Computed values

We ran r²SCAN+rVV10 on a film of rhombohedral GeTe(11-20) on rhombohedral LaAlO3(11-20) and found that its work of separation (WoS) is 0.62 J/m2, its minimum interfacial distance is 1.97 Å and its interface dipole (ID) is 0.69 eV.
We ran r²SCAN+rVV10 on a film of cubic Ir(111) on rhombohedral Bi4Se3(0001) and found that its work of separation (WoS) is 1.72 J/m2, its minimum interfacial distance is 2.70 Å and its work function difference (film minus the substrate) is 1.13 eV.